r²SCAN+rVV10 run on Ge2 K2 O7 Pb2 (space group P-3) finished: formation energy = -1.80 eV/atom
HSE06 run on NiTeO3 (space group Pnma) finished: magnetic moment = 0.00 μB/atom
r²SCAN run on Be1 Ca1 Gd2 O5 (space group Pna2_1) finished: volume = 11.5 Å³/atom
r²SCAN+rVV10 run on Sb4 Se1 Te2 (space group R-3m) finished: volume = 31.0 Å³/atom
r²SCAN run on Ca1 O5 Te2 (space group P2_1/c) finished: bulk modulus = 32 GPa
the study of adsorption in HSE06 (starting from r²SCAN+rVV10's structures) run on P2 S7 (101) (space group P-1) finished: adsorption energy of H by HSE06 = 0.91 eV
HSE06 run on N1 O1 Zr6 (space group R32) finished: calculated band gap = 0.00 eV
r²SCAN run on icosahedral boron arsenide (B6As) finished: density = 3.60 g/cm³, energy above competing phases = -180 meV/atom, cohesive energy = 5.93 eV/atom [observed: density 3.583 g/cm³ (boron carbide type, rhombohedral, 300 K, X-ray)]
r²SCAN+rVV10 run on Br6 Mn1 Sn2 (space group C2/m) finished: volume = 29.5 Å³/atom
r²SCAN run on Cd1 K6 O4 (space group P6_3mc) finished: electronic permittivity by r2SCAN = 3.14
r²SCAN+rVV10 run on Sr2Mg5Ag5 (space group Pmmm) finished: magnetic moment = 0.00 μB/atom
a fit to the RPA's screening (on r²SCAN's bands) run on Li2BaTe2 (space group I4/mmm) finished: inverse range of the screening = 1.14 Å⁻¹